First-principles data

rev-vdW-DF2//r2SCAN+rVV10 run on hydroxylated monoclinic ZrO2(-111), with 4.5 bridging OH per nm², tricarbonyl(trimethylenemethane)ruthenium adsorbed on a full inhibitor layer of butanethiol (bound by BuSH + OH* → C4H9S* + H2O; 3.0 per nm²), 1.33 nm² cell (remark: not checked against measurements; includes a rearrangement of the surface) finished: energy change on adsorption of the intact molecule (negative if bound) = -0.63 eV
rev-vdW-DF2//r2SCAN+rVV10 run on clean W(110) surface, MoCl5 adsorbed on a full inhibitor layer of isopropanol (bound by iPrOH → C3H7O* + ½ H2; 4.0 per nm²), less one molecule per cell,, 1.48 nm² supercell (remark: not checked against measurements; its electronic state is in doubt) finished: energy change on adsorption of the intact molecule (negative if bound) = -4.62 eV